Al5Cu4Rh in C2/m, ε_biax = +1.5% in the (010) plane
functional: DFT-r2SCAN
average DOS within approximately ±0.2 eV of the Fermi level: 0.269 states/eV per atom
E(ε) − E(0): 5.156 meV per atom
mean biaxial stress (tension positive): 3.929 GPa